Computed values

Formula, Case, Method, N↑ − N↓ in the atom's Voronoi cell [electrons]
diamond cubic Si, "Fe interstitial (Fe(i)), charge 0, spin 1, about Td symmetry, nucleus: Si with 4 Si at 2.36 Å, 6.09 Å from the atom with the most spin, mean of 24 alike", PBEsol on HSE06 geometries, 0.000
4H-SiC, "Fe-for-Si substitution (FeSi), 4H polytype, charge -1, spin 5/2, on the hexagonal site of Si, about C3v symmetry, nucleus: Fe with 4 C at 2.00 to 2.01 Å, part of the defect and with the most spin", PBEsol on HSE06 geometries, 3.542